With HSE, we obtain for BiAgSCl2 (#63) a calculated electronic band gap of 2.0 eV.

With r2SCAN+rVV10, we obtain for TaO4Cl (#4) a calculated electronic band gap of 2.4 eV.